Simulation summary

When Co(iPr-dad)2 adsorbed on Al/Co-terminated CoAl(110) (iPr-dad: 1,4-diisopropyl-1,4-diazabutadiene) is calculated with rev-vdW-DF2, the d_min(Co–Al), adsorbate Co to surface Al is 2.91 Å, the d_min(N–Co), adsorbate N to surface Co is 1.98 Å, the d_min(C–Co), adsorbate C to surface Co is 2.08 Å, the d_min(N–Al), adsorbate N to surface Al is 2.06 Å, the d_min(H–Co), adsorbate H to surface Co is 1.76 Å and the length of the longest C-C bond within the adsorbed species is 1.54 Å.